Computed values

Formula, Space group, Theory, E_form [eV per atom], experiment
chalcopyrite AgGaS2, I-42d, r2SCAN+rVV10, -0.62, "formation enthalpy = -302.8 kJ/mol, or -0.7846 eV/atom (298 K, EMF)"
ScInSe2, R-3m, r2SCAN+rVV10, -1.36, -
N3VZn2, Cmc21, r2SCAN, -0.59, -
LiBiSe2, R-3m, r2SCAN, -0.82, -
vacancy-ordered double perovskite Cl6K2Ti, -, r2SCAN+rVV10, -2.15, formation enthalpy = -1747 kJ/mol
vacancy-ordered double perovskite Cl6HfRb2, -, r2SCAN+rVV10, -2.36, -
TlLaSe2, R-3m, r2SCAN+rVV10, -1.65, -
Cl6Cs2Hf, Fm-3m, r2SCAN+rVV10, -2.41, -
NaBiSe2, R-3m, r2SCAN+rVV10, -0.86, -
Ca2ISb, R-3m, r2SCAN+rVV10, -1.48, -
AsGa2Rh5, Pbam, r2SCAN, -0.55, -